compound	symmetry	case	method	remark	result	experimental value
W2GeSi3	Amm2	neutral vacant W site (Va_W) (next to 2 Ge and 8 Si), 36-atom supercell	DFT-PBE	-	mean outward displacement of first-shell atoms from the defect site -0.055 Å; maximum change in position of a host atom 0.169 Å	-
cubic Laves phase cerium dialuminide	-	neutral antisite Al on the Ce sublattice (Al_Ce), 24-atom supercell	DFT-PBEsol	-	total spin magnetic moment of the cell 3.413 μ_B; highest spin magnetic moment among all atomic sites 0.429 μ_B	-
NbMnGe4	-	(100) film, about 8 Å thick ({001} on the underlying tetragonal axes), with Si for the outermost Ge	DFT-PBE	-	calculated bandgap energy 0.0 eV	-
(110)-oriented cubic indium mononitride surface	-	film thickness 3.5 Å	DFT-PBE	doubtful: it includes the strain energy of another functional's geometry	surface energy σ 1.1 J m-2	-
YCoGa5	P4/mmm	neutral Ga-on-Y antisite, 28-atom cell, from the pure elements	DFT-r2SCAN	doubtful: it includes the strain energy of another functional's geometry	ΔEf 4.1 eV	-
PdSn	Pnma	(010) surface, 7.9 Å film	DFT (LDA)	doubtful: it includes the strain energy of another functional's geometry	surface energy σ 1.3 J m-2	-
Al3In	I4/mmm	-	DFT-PBEsol	-	volume 19 Å3/atom	-
CoNiSi2	Pmc21	-	DFT-PBE	-	a 3.141 Å; lattice parameter b 5.822 Å; c-axis length 5.234 Å; crystal density 6.031 g/cm³; average nearest-neighbor distance ⟨dNN⟩ 2.278 Å; shortest interatomic distance d_min 2.262 Å	-
PtNi3	C2/m	(001) surface, 8.5 Å film	DFT-r2SCAN	-	net spin moment 0.7 μB per atom	-
GeSc2SeTe3	Imm2	neutral vacant Te site (Va_Te) (site 1 of 3), pure-element reservoirs, 35-atom supercell	AM05	doubtful: it includes the strain energy of another functional's geometry	ΔEf 1.9 eV	-
SnGe15	P3m1	neutral vacant Ge site (Va_Ge) (site 4 of 15), 48-atom supercell	DFT-PBEsol	doubtful: the moment doesn't fit the electron count, so bands are partly filled on this k-mesh	total spin magnetic moment of the cell 0.540 μ_B; highest spin magnetic moment among all atomic sites 0.032 μ_B	-
GaAlN2	P3m1	(11-20) surface, 7.9 Å film	HSE06@PBE	-	ionization energy 6.6 eV	-
Pb3SnS4	P4/mmm	neutral antisite S on the Sn sublattice (S_Sn), 32-atom supercell	DFT-PBEsol	doubtful: the moment doesn't fit the electron count, so bands are partly filled on this k-mesh	total spin magnetic moment of the cell 1.761 μ_B; highest spin magnetic moment among all atomic sites 1.250 μ_B	-
nickel monosilicide	-	film, in (001) orientation,, thickness of about 11 Å, with substitution of the outermost Ni by Pt	DFT-PBEsol	-	work function 4.6 eV	-
(001)-oriented platinum surface	-	film thickness 9.8 Å	DFT-PBE	-	work function 5.5 eV	Pt (Fm-3m): work function = 5.32 eV (effective work function)
WMoO5	Amm2	(010) surface, 9.3 Å film	vdW-DF2	-	density of states within about 0.2 eV of the Fermi energy 0.324 states/eV per atom	-
ZrSSe	P-3m1	sheet, 4 layers	PBE+D3(BJ)	-	energy of cleavage 0.5 J m-2	-
BaH2	Pnma	(010) surface, 4.1 Å film	DFT-PBEsol	-	ionization energy 4.1 eV	-
wurtzite InSb	P63mc	(10-10) surface, 8.1 Å film	DFT-HSE06	-	ionization energy 5.0 eV	InSb (F-43m): ionisation energy = 4.77 eV (photothreshold)
PbSnTe2	P4/mmm	-	HSE06@PBE	-	calculated bandgap energy 0.4 eV	-
(110)-oriented rock-salt barium monotelluride surface	-	film thickness 4.9 Å	DFT-PBEsol	-	E_vac − E_CBM 2.2 eV	BaTe (cubic, Fm-3m): electron affinity = 1.43 eV (298 K)
(11-20)-oriented InAlP2 surface	R3m	film thickness 6.0 Å	DFT-r2SCAN	-	E_vac − E_CBM 4.7 eV	-
BN	-	Ge substituting for N in a sheet, 1 in 16	optB86b-vdW	-	E_vac − E_CBM 4.8 eV	-
W3MoGeSi7	Pm	neutral Si vacancy (site 2 of 7), 24-atom cell	DFT-r2SCAN	-	mean outward displacement of first-shell atoms from the defect site -0.024 Å; maximum change in position of a host atom 0.153 Å	-